Computed values

DFT-PBEsol predicts that a (100)-oriented surface of tetragonal strontium hafnate (11.4 Å film) has an electron affinity of 2.17 eV.